Calculated properties

CaTiCl6 (P312) | hybrid DFT (HSE06) | theoretical direct band gap 3.48 eV